DFT results

Within r²SCAN-D4//PBE0-D3(BJ), the gas-phase reaction CH3NHCH2CH2N(CH3)CH3 → CH3N(CH3)CHCH2 + CH3NH2 (remark: not checked against measurements) is found to have a molar enthalpy of reaction at 298 K of 36.3 kJ/mol. Within r²SCAN, an O atom (bonded to 3 In; to 3 In and 1 Zn without the defect; 2.25 Å from the defect) at an O vacancy (charge +2; the missing O was bonded to 2 In, 1 Ga and 1 Zn; nearest metals Ga at 2.1 Å, In at 2.4 Å, Zn at 2.6 Å, In at 2.8 Å and Zn at 3.2 Å) in glassy InGaZnO4 (remark: not checked against measurements; a learned potential made the glass; includes a lasting rearrangement of the glass; without the cell's charged background, about 0.2 eV higher per unit of positive charge; with the core hole its sign may differ) is found to have an O 1s BE shift (initial state only) vs. mean O BE of the defect-free film of 0.14 eV and a change in the atom's initial-state O 1s binding energy on introducing the defect of 0.33 eV. the gas-phase reaction Sn(iPr)Cl3 → SnHCl3 + propene was studied in ωB97M(2)//PBE0-D3(BJ) (remark: not checked against measurements), where its reaction enthalpy change, ΔH_rxn (298 K) equals 126.2 kJ/mol. Within HSE06 ΔSCF on r²SCAN+rVV10 geometries, an O atom (bonded to N) of intact adsorbed N2O on amorphous HfO2 with 6.7 OH per nm² (coverage 0.84 per nm²) (remark: not checked against measurements; one small patch, and a learned potential made the glass; less sure, as electrons probably drifted into a level that the hole pulls down) is found to have an E_B(O 1s) − E_B(O 1s, O bonded to N in N2O gas) of -1.48 eV. the gas-phase reaction GeH3(SiMe3) → GeH3 + SiMe3 was studied in ωB97M-V//PBE0-D3(BJ), where its BDE at 298 K equals 316.5 kJ/mol, its ΔG (298 K, 1 bar) equals 268 kJ/mol, its ΔG (500 K, 1 bar) equals 234 kJ/mol and its ΔG (700 K, 1 bar) equals 201 kJ/mol. atomic iodine adsorbed as a layer on Ni/Si-terminated NiSi(111) (lateral cell area: 1.16 nm²) was studied in RPBE//rev-vdW-DF2 (remark: not checked against measurements; at best metastable in rev-vdW-DF2), where its adsorbate formation energy averaged over the layer, 8.6 nm⁻², with the chemical potential set by I2(g) equals -0.29 eV. the CF2C(O)O/Ru(0001) adsorption system was studied in rev-vdW-DF2, where its q_ads (Bader) equals -0.98 e, its ΔWF on adsorption, 1.02 nm² per adsorbate equals 0.41 eV and its highest harmonic vibrational frequency of the adsorbate equals 1329 cm^-1. an isolated pair of neutral Mg and Zr atoms (lowest electronic state found, head-on collision, by centre-of-mass energy) was studied in scalar-relativistic CCSD(T) (remark: not checked against measurements), where its apsis of the collision at 3 eV equals 2.041 Å, its apsis of the collision at 10 eV equals 1.626 Å, its apsis of the collision at 30 eV equals 1.317 Å, its apsis of the collision at 100 eV equals 0.995 Å, its apsis of the collision at 300 eV equals 0.717 Å and its apsis of the collision at 1000 eV equals 0.4981 Å. Within ωB97M-V//r²SCAN+rVV10, the reaction O-H* + Mo(PhEt)2 → O-Mo(PhEt)(PhEt·H)* (Mo(PhEt)2 = bis(ethylbenzene)molybdenum) at a full inhibitor layer of (dimethylamino)trimethylsilane (bound by SiMe3(NMe2) + H* → SiC3H9* + C2H7N; 2.8 per nm²), less one molecule per cell, on amorphous SiO2 with 4.1 OH/nm² (slab cell with a surface area of 1.45 nm²) (remark: not checked against measurements; a spectator ligand has slipped on or left its metal; from a constrained structure, not a true saddle; one patch of a glass that a learned potential made; the slab has a lower form) is found to have an E_TS relative to the separated reactants of 1.64 eV and an activation energy from the adsorbed state of 2.63 eV. Within HSE06, near-interfacial H_i defect in an a-HfO2/a-InGaZn4O7 stack (host a-InGaZn4O7, depth from interface 1: 3.4 Å, bonded neighbors: 1 O at q = +1, 2 Zn at q = -1) (remark: one site in one model; a charge may be bound only by the small cell) is found to have a net spin magnetic moment in charge state 0 of 1 μ_B, a minimum bond length at the H atom (H–Zn bond), charge state 0 of 1.902 Å, an atomic charge of H in the intrinsic atomic orbital basis, charge state 0 of -0.14 e and a max. Hirshfeld spin per atom (H, q = 0) of 0.38 μ_B. Within ωB97M(2)//PBE0-D3(BJ), the gas-phase reaction Zr(OEt)4 + H2O → Zr(OH)(OEt)3 + EtOH (remark: not checked against measurements) is found to have a reaction enthalpy change, ΔH_rxn (298 K) of 12.5 kJ/mol. Within CCSD(T)//ωB97X-D3(BJ), the capture of a free electron by vapor-phase FeF2(CO) with dissociation to FeF2⁻ + CO (remark: not checked against measurements; spin-contaminated) is found to have a thermochemical threshold at 0 K of -0.93 eV. The reaction aniline → C6H6N* + H* (by C-H scission, with the H going to the surface's N) on bare (100) face of TiN (slab cell with a surface area of 1.16 nm²) was studied in r²SCAN+rVV10, where its net Bader charge of the reacting Ti atom at the TS equals 1.87 e, its net Bader charge of the reacting N atom at the TS equals -1.74 e, its net Bader charge of the reacting C atom at the TS equals -0.33 e and its net Bader charge of the reacting H atom at the TS equals 0.36 e. N on Si's site with added H near the interface of SiO2 on Si(001) (2.8 Å into the Si from interface 1) was studied in HSE06 (remark: one site in one model), where its net spin magnetic moment in charge state 0 equals 0.00 μ_B. a rock-salt MgO supercell with 1 of its 16 Mg atoms replaced by Ca (stress-free, space group Im-3m, pseudocubic axes a ≤ b ≤ c, single domain at 0 K and fixed strain) was studied in PBEsol (remark: the same calculation in r2SCAN+rVV10 missed its lab check; r2SCAN+rVV10 misses the rise in permittivity seen in real (Be,Mg)O films), where its orientationally averaged static dielectric constant equals 11.1, its static relative permittivity along the a axis equals 11.1, its static dielectric tensor component ε_bb equals 11.1 and its total (ionic + electronic) dielectric constant in the c direction equals 11.1. Within one-shot HSE06 on r²SCAN+rVV10 orbitals and geometries, an unsupported 5-cation-layer Hf0.5Zr0.5O2 (010) slab cleaved from the monoclinic P21/c phase (alternating Hf/Zr atomic layers, clean surfaces) (remark: not checked against measurements; it may have no barrier to the lower form; only metastable) is found to have a surface energy (mean of both faces) of 1.70 J/m^2 and a relative energy ΔE referenced to monoclinic P21/c bulk of 563.6 meV per cation. A Ga atom (bonded to 4 O; 2.87 Å from the defect) at interstitial H (charge +1; as a hydroxyl; nearest metals Zn at 2.2 Å, Zn at 2.5 Å, In at 2.6 Å, In at 2.7 Å and Ga at 2.9 Å) in amorphous In-Ga-Zn oxide (In:Ga:Zn = 5:1:6) was studied in r²SCAN (remark: such values missed their lab check; a learned potential made the glass), where its C_Q(⁷¹Ga) equals 9.0 MHz and its η (EFG) equals 0.61. one Ag atom on substrate-free monolayer 1H-WSe2 with one vacant W site was studied in rev-vdW-DF2 on r²SCAN+rVV10 geometries (remark: not checked against measurements; leaving the opening costs more), where its top-to-bottom penetration barrier (E_b) from the as-landed adsorbed state equals 0.03 eV and its crossing barrier from the lower face to the upper face, with the landed adatom as initial state equals 0.03 eV. the gas-phase dissociation GeH3(NHtBu) → GeH3 + NHtBu was studied in B2GP-PLYP-D3(BJ)//ωB97X-D3(BJ) (remark: not checked against measurements), where its bond strength (BDE, 0 K) equals 3.35 eV. Within r²SCAN with semicore states, an O atom (bonded to 1 In and 3 Ga at 1.90 to 2.26 Å) in amorphous In-Ga oxide (In:Ga = 1:1) (defect-free, quenched sample 1) (remark: such values missed their lab check; a learned potential made the glass) is found to have a ¹⁷O quadrupole coupling constant (C_Q) of -3.57 MHz. the dissociation of adsorbed Al(CH3)3F into adsorbed Al(CH3)2F and CH3 on the Al-terminated Al3Ti(110) surface was studied in harmonic transition-state theory on r²SCAN+rVV10//rev-vdW-DF2 (remark: the same calculation in rev-vdW-DF2 missed its lab check on barriers), where its log10(k_f/s⁻¹) at 200 °C equals 9.6, its log10(k_f/s⁻¹) at 300 °C equals 10.1, its log10(k_f/s⁻¹) at 400 °C equals 10.5 and its 300 °C reverse rate constant per site at unit coverages, log10(k/s⁻¹) equals 5.8. Within RPBE on r²SCAN geometries, Bi substituting for Rh at an intrinsic stacking fault (ISF) on (111) in cubic Rh (space group No. 225) (remark: not checked against measurements) is found to have a segregation energy at the site closest to the fault plane (negative = bound) of -0.090 eV. Within r²SCAN + Boltzmann transport with a constant mean free path, orthorhombic SnNi2P (space group No. 62) (r2SCAN-optimized geometry with lattice parameters b < c < a) (remark: this method missed its lab check; so anisotropic that a polycrystal's value can lie far from the mean) is found to have an apparent carrier conc. n_Hall at 295 K (from magnitude of avg. R_H) of 4.74 ×10²² cm⁻³ and a Hall mobility per nm of mean free path at 295 K of 0.860 cm² V⁻¹ s⁻¹. a Si dangling bond (backed by one Ge, one O and one Si) near the interface of HfO2/SiO2 on Si0.5Ge0.5(001) strained to Si (0.4 Å into the Si0.5Ge0.5 from interface 4, the lower (001) face of Si0.5Ge0.5 against SiO2, total charge +1, reaction: Si-H + H in a bond of the channel → bare Si + H2) was studied in HISS (remark: one path at one site in one model; the same calculation in HSE06 missed its lab check), where its forward energy barrier equals 1.37 eV, its activation energy of the reverse reaction equals 0.96 eV and its reaction energy (negative = exothermic) equals 0.41 eV. Within LC-ωPBE-D3(BJ)/SMD//B3LYP-D4, HCl + In(OH)2(PH2)(H2O) → PH3 + InCl(OH)2(H2O) (in water) (1 M undissociated species in pure water, implicit solvent only) (remark: checked against only a few measurements) is found to have a ΔG of reaction (25 °C) of -66.9 kJ/mol. the Ruddlesden-Popper phase Ca2ZrO4 (stress-free, space group Pbca, the ideal Ruddlesden-Popper cell's axes a ≤ b, single domain at 0 K and fixed strain) was studied in LDA, where its minimum eigenvalue of the total (electronic + ionic) dielectric tensor equals 15.3, its middle principal value of the diagonalised static permittivity tensor equals 22.1 and its largest principal zero-frequency dielectric constant equals 22.9. Within transition-state theory on HSE06-D3(BJ)//r²SCAN+rVV10, the reaction O-H* + MoCl5 → O-MoCl4* + HCl at a full inhibitor layer of bis(dimethylamino)dimethylsilane (bound by SiMe2(NMe2)2 + H* → SiC4H12N* + C2H7N; 2.3 per nm²), less one molecule per cell, on hydroxylated m-ZrO2(-111) surface (4.5 bridging OH/nm²) (1.33 nm² supercell, gas pressure 10 Pa) (remark: not checked against measurements; with estimated vibrations) is found to have a log₁₀ of the net reaction rate per surface site (s⁻¹) at 250 °C, side reactions ignored of -5.2, a log₁₀ of the net reaction rate per surface site (s⁻¹) at 400 °C, side reactions ignored of -1.0 and a log₁₀ of the net reaction rate per surface site (s⁻¹) at 550 °C, side reactions ignored of 1.7. tetragonal Zn2SrGe2 (space group No. 139) (r2SCAN-optimized geometry) was studied in r²SCAN + Boltzmann transport with a constant relaxation time (remark: this method missed its lab check on Hall coefficients for a constant mean free path), where its ordinary R_H (B ∥ a, B → 0, 295 K) equals 9.15 ×10⁻¹⁰ m³/C, its R_H (ordinary, B → 0, B ∥ c, T = 295 K, negative if electron-like) equals 1.92 ×10⁻¹⁰ m³/C and its directionally averaged low-field Hall coefficient R_0 at T = 295 K equals 6.74 ×10⁻¹⁰ m³/C. Within DD-r²SCAN, an O monovacancy in alpha-Al2O3 (space group No. 167) (most favourable atomic arrangement for each defect charge) (remark: the supercell may bias an open shell's anisotropy; not checked against measurements) is found to have a slope of defect formation energy vs. (001) biaxial tensile strain, charge state +1, Fermi level at VBM of 63 meV/%, a strain sensitivity of the defect formation energy under [100] uniaxial tensile stress, signed minimum over orientations (q = +1, Fermi level at VBM) of 9 meV/% and a strain coefficient of the formation energy (tension positive) for uniaxial loading along [100] with free lateral relaxation, most positive over orientations, charge +1, Fermi level at E_V of 29 meV/%. Within ωB97X-D3(BJ), the reactant complex of the gas-phase reaction HfCp2Cl2 + Si(OH)(CH3)(OSiH3)2 → Hf(OSi(CH3)(OSiH3)2)CpCl2 + CpH (singlet; second reactant: a molecular model of a silanol beside a methyl; surface modeled: a low-k organosilicate) is found to have an entropy change from the isolated reactants at 298 K and 1 bar of -200.8 J/(mol K) and a Σq_Hirshfeld (atoms of reactant 1) of 0.06 e. Within r²SCAN, Cu_i in amorphous TiSi2O6 (total charge +1, E_F halfway between the band edges, sample mean over cells with the metal at each cell's lowest-energy site) (remark: not checked against measurements; a learned potential made the glass) is found to have a solution energy with respect to elemental bulk Cu of 0.24 eV and a dissolution energy with respect to a free Cu atom of -3.66 eV. aqueous-phase Si–N bond cleavage by H2O in the silicon nitride model cluster SiH(OH)2-NHSiH3 (adduct-free direct route in pure H₂O, 3 explicit waters in addition to the reactants) was studied in ωB97M-V/C-PCM//B3LYP-D4 (remark: this method missed its lab check; ωB97M-V's Si-N barriers are far below those from measured etch rates), where its Gibbs energy of activation at 25 °C taken as the largest increase from the reactants or any preceding minimum equals 89.9 kJ/mol and its per-bond log10 TST rate (rate in s⁻¹) in water alone at T = 25 °C equals -3.0.